We ran r²SCAN+rVV10 on calcium lanthanum bismuth oxide (Ca<sub>4</sub>La<sub>2</sub>Bi<sub>3</sub>O<sub>2</sub>) (#139) and found that its lightness (L*) is 66, its CIELAB red-green coordinate a* is -5, its CIELAB b* is 1 and its colour coordinate C* (CIELAB) is 5.